{"formula": "CaPt2InGe", "sg": "P4/nmm", "xc": "r²SCAN", "magnitude of e²qQ/h at the In site [MHz]": 109, "highest NQR transition frequency for In [MHz]": 18.1, "principal EFG component Vzz at the Ge site [×10²¹ V/m²]": -4.65, "EFG asymmetry (Ge)": 0.00, "magnitude of e²qQ/h at the Ge site [MHz]": 22.0, "highest NQR transition frequency for Ge [MHz]": 3.67}